First-principles data

Calculations on tetragonal CoTi2 [I4/mcm, No. 140] with DFT-r2SCAN yield a formation energy per atom of -0.20 eV per atom.

With DFT-PBEsol, we obtain for orthorhombic NTi4 [Cmmm, No. 65] a formation energy per atom of -0.84 eV per atom.

With r2SCAN+D3(BJ)-ATM, we obtain for monoclinic CdSSe2Zn2 [Cm, No. 8] (remark: doubtful: it includes the strain energy of another functional's geometry) a formation energy per atom of -0.85 eV per atom.

With DFT-HSE06, we obtain for orthorhombic Nb3NiPd2Ti6 [Cmmm, No. 65] a formation energy per atom of -0.27 eV per atom.